DFT results

At the DD-r²SCANH level, Ga3B4P7 (I-4m2) shows a theoretical lowest direct band-gap energy E_dir of 1.130 eV.
At the r2SCAN meta-GGA level, InAlPAs (R3m, No. 160) (at p = 1 GPa) shows an average volume per atom of 23.9 Å³ per atom.
At the r2SCAN meta-GGA level, KLiAgVTe4 (I-4) (on the lattice of KNaLiVTe4) shows an average nearest-neighbor distance ⟨dNN⟩ of 2.781 angstrom and a mean Ag-site bond distance (CN = 4) of 2.894 angstrom.
At the SevenNet-0 (machine-learned potential) level, Ba4SrTe5 (R-3m, No. 166) shows a softest optical mode frequency at q = 0 (negative if unstable) of 27.42 cm⁻¹.